Simulation summary

compound	space group	case	functional	result
ordered Ge0.25Si0.75	Imm2, orthorhombic	-	GGA-PBEsol	lattice parameter along the a axis 3.874 Å; b lattice parameter 12.79 Å; cell length c 6.701 Å; D_calc 3.140 g/cm3; average nearest-neighbour interatomic distance 2.366 Å; minimum first-shell coordination distance d_min of Ge 2.388 Å
ZrSi5N8	Pm, monoclinic	biaxial ε∥ = +3%, (010) plane	GGA-PBE	lattice parameter along the a axis 8.064 Å; b lattice parameter 2.970 Å; cell length c 8.117 Å; D_calc 3.329 g/cm3; average nearest-neighbour interatomic distance 1.787 Å; minimum first-shell coordination distance d_min of Si 1.726 Å
NiW4Hf3Sm6	P63/mmc, hexagonal	-	GGA-PBE	lattice parameter along the a axis 9.101 Å; cell length c 9.006 Å
Ni2CoRu2Si10	R3m, rhombohedral	-	r²SCAN	lattice parameter along the a axis 3.817 Å; cell length c 48.43 Å; D_calc 5.375 g/cm3; average nearest-neighbour interatomic distance 2.324 Å